First-principles data

1. Cl substituting for Co at the coincidence interface of B20 CoSi(001) with N-terminated TiN(111), most stable site, one solute atom per 1.15 nm², matched at 6:15 surface cells, rotated by 0°, TiN strained by 1.5% and -2.4%: r2SCAN (remark: an idealized interface, with no sites tried inside the TiN; may not be fully relaxed; the host has moments that may be an artifact; the interface was relaxed in a higher electronic state) shortest Cl–Co interatomic distance involving the solute 2.15 Å, shortest Cl–Si interatomic distance involving the solute 2.28 Å, shortest Cl–N interatomic distance involving the solute 2.37 Å, Bader charge of the Cl solute -0.68 e, chlorine solute atomic volume from Voronoi analysis 14.4 Å^3